HSE06 predicts that a vacancy of Hf next to a vacancy of O in HfO2 (Pca21) (charge -3, spin 1/2, on the O site with 3 Hf at a mean 2.10 Å, about C1 symmetry, nucleus: O with 4 Hf at 2.12 to 2.24 Å, 2.24 Å from the atom with the most spin) (remark: the electron may be partly the host's own) has an isotropic ¹⁷O hyperfine constant A$_{iso}$ of -15.5 MHz, a ¹⁷O anisotropic HFCC A$_{aniso}$ (A∥ = A$_{iso}$ + 2A_aniso) of -1.35 MHz, a C$_{Q}$(¹⁷O) of -1.40 MHz, a η of 0.22, an integrated spin magnetization in the atom's Voronoi volume of 0.013 electrons and a s contribution to the site's PAW-sphere spin magnetisation of 0.002 electrons.

r²SCAN on HSE06 geometries gives an yttrium atom occupying a silicon lattice site in alpha-quartz SiO$_{2}$ (charge +1, spin 1, about C1 symmetry, nucleus: O with 1 Si at 1.67 Å and 1 Y at 2.38 Å, 2.84 Å from the atom with the most spin) (remark: a lower, rearranged state exists; in a test radical the isotropic part was over 25% off the all-electron value) an isotropic ¹⁷O hyperfine constant A$_{iso}$ of -46.9 MHz and a ¹⁷O anisotropic HFCC A$_{aniso}$ (A∥ = A$_{iso}$ + 2A_aniso) of -59.2 MHz.

HSE06 predicts that a carbon atom occupying an aluminum lattice site in alpha-Al$_{2}$O$_{3}$ (charge +2, spin 1/2, about C1 symmetry, nucleus: O with 3 Al at 1.77 to 1.86 Å, 2.73 Å from the atom with the most spin) has an isotropic ¹⁷O hyperfine constant A$_{iso}$ of -3.87 MHz, a ¹⁷O anisotropic HFCC A$_{aniso}$ (A∥ = A$_{iso}$ + 2A_aniso) of -3.84 MHz, a C$_{Q}$(¹⁷O) of 3.91 MHz, a η of 0.25, an integrated spin magnetization in the atom's Voronoi volume of 0.020 electrons and a s contribution to the site's PAW-sphere spin magnetisation of 0.001 electrons.

DD-PBE0 on HSE06 geometries predicts that a silicon atom occupying a gallium lattice site adjacent to a zinc-site vacancy in ZnGaInO$_{4}$ (P2/m) (Ga and Zn ordered in rows, charge 0, spin 1/2, about C1 symmetry, nucleus: O with 1 Ga at 1.89 Å and 1 Zn at 1.99 Å, with the most spin) (remark: this charge is never the stable one) has an isotropic ¹⁷O hyperfine constant A$_{iso}$ of -47.1 MHz, a ¹⁷O anisotropic HFCC A$_{aniso}$ (A∥ = A$_{iso}$ + 2A_aniso) of -128 MHz, a C$_{Q}$(¹⁷O) of -13.9 MHz and an integrated spin magnetization in the atom's Voronoi volume of 0.856 electrons.